Computed values

- cyclo[CH(SiI2)CHCHCHCH] bound to the Si termination of MnP-type RhSi(011) (indexed with b < a < c): rev-vdW-DF2 shortest bond from adsorbate I to surface Rh 2.93 Å, shortest bond from adsorbate Si to surface Rh 2.32 Å, shortest bond from adsorbate C to surface Si 1.94 Å, shortest bond from adsorbate C to surface Rh 2.41 Å, longest I-Si bond length within the adsorbate 2.62 Å, Si-C bond length within the adsorbate 1.92 Å